Computed values

| crystal | symmetry | system | functional | remark | electron affinity [eV] | experiment |
|---|---|---|---|---|---|---|
| In4AlAs5 | R3m | (11-20) surface, 8.5 Å film | PBEsol+D3(BJ) | - | 3.86 | - |
| CsI | - | (001) thin film, about 12 Å thick, with Ag for the outermost Cs | r2SCAN meta-GGA | - | 5.41 | - |
| sinoite (Si2N2O) | - | (010) facet, 11.0 Å film | HSE06 hybrid DFT | - | 2.90 | - |
| SnS2(110) surface | No. 122 | 13.0 Å film | GGA-PBE | - | 5.12 | SnS2 (P-3m1): electron affinity 4.16 eV (single crystal, 300 K, slight surface contamination, possible band bending, XPS and IPES) |
| BiSbSeTe2 | No. 160 | two-dimensional structure, 1 layer | r2SCAN meta-GGA | doubtful | 4.23 | - |
| KYC4(010) surface | No. 12 | 3.9 Å film | GGA-PBE | - | 2.83 | - |
| Ge3Sn(10-10) surface | No. 164 | 7.2 Å film, hydrogen-capped | GGA-PBE | - | 3.78 | - |
| PbO | - | point defect Al_Pb in a sheet, 25% Al | MS2 | doubtful | 2.14 | - |
| monoclinic GeP | No. 12 | two-dimensional structure, 1 layer | r2SCAN+D3(BJ) | - | 3.92 | - |
| rocksalt BaS(110) surface | - | 15.7 Å film | GGA-PBEsol | - | 2.26 | BaS (cubic, Fm-3m): electron affinity 0.84 eV (800 K) |
| rhombohedral Bi2Se3 | - | two-dimensional structure, 3 layers | HSE06@PBE | - | 4.99 | - |
| cubic GeTe(100) surface | No. 225 | 12.0 Å film | PBE+rVV10L | - | 3.75 | GeTe (R3m): electron affinity 4.2 eV (2e+20 carriers per cm³, from Al-Al2O3-GeTe junction, tunnelling) |
| HfZrPtS6 | - | two-dimensional structure | GGA-PBE | - | 4.98 | - |
| SnGeO4(010) surface | No. 65 | 9.8 Å film | HSE06@PBE | - | 6.06 | - |
| B-Ta2O5(001) surface | No. 15 | 5.4 Å film | GGA-PBEsol | - | 4.89 | Ta2O5 (phase not stated): electron affinity 3.3 eV |
| γ-LiAlO2(001) surface | - | 7.8 Å film | HSE06@PBE | - | 2.18 | - |